| formula | space group | theory | remark | calculated band-gap energy [eV] |
|---|---|---|---|---|
| monazite-type CaSeO4 | P21/c | HSE | - | 5.85 |
| Sr2NdRuO6 | Pc | HSE | 4f levels left out | 2.86 |
| NaAsTe2 | C2/c | DD-r²SCANH with spin-orbit coupling | - | 1.01 |
| MnF6 | P-1 | r²SCAN+U | - | 0.07 |